Simulation summary

Electrons in the conduction band of orthorhombic GaRhS₃ [Pnma] was studied in r2SCAN+SOC, where its maximum power factor divided by relaxation time at 300 K equals 27 ×10¹⁰ W/(m K² s), its maximum power factor divided by relaxation time at 600 K equals 50 ×10¹⁰ W/(m K² s) and its maximum power factor divided by relaxation time at 900 K equals 58 ×10¹⁰ W/(m K² s).